{"compound": "terbium oxytelluride (103)/iron diselenide (010) stack", "method": "r2SCAN+rVV10", "interfacial work of separation [J/m^2]": 0.590, "minimum distance across the interface d_min [angstrom]": 2.79, "potential step due to the interface dipole [eV]": -0.823}
{"compound": "ditantalum nitride (11-2-1)/terbium arsenide (100) stack", "method": "r2SCAN+rVV10", "interfacial work of separation [J/m^2]": 2.01, "minimum distance across the interface d_min [angstrom]": 2.47, "work function difference (Ta2N minus TbAs) [eV]": 0.344}
{"compound": "beryllium(0001)/orthorhombic strontium zirconate (010) stack", "method": "r2SCAN+rVV10", "remark": "this method failed a lab check: work of separation", "interfacial work of separation [J/m^2]": 1.32}
{"compound": "P4/mmm CoPt(001) on Ibam SiSe2(010)", "method": "r2SCAN+rVV10 with HSE06 band edges", "remark": "this method failed a lab check: a barrier's change between two metals on one substrate", "Schottky barrier to the conduction band [eV]": 1.64, "Schottky barrier to the valence band [eV]": 1.01}